Calculated properties

crystal; space group; functional; remark; result
cesium holmium sulfide (CsHoS₂); R3̄m, no. 166; r²SCAN; 4f moments left out; magnetic moment 0.00 μ_B/atom
Na3AsF6; Aem2; r²SCAN; -; heat of formation -2.66 eV atom⁻¹
hexagonal LiBH4; P63mc; PBE; -; magnetic moment 0.00 μ_B/atom
Ag2PdI6; P-31m; HSE06; -; calculated Eg^dir 0.75 eV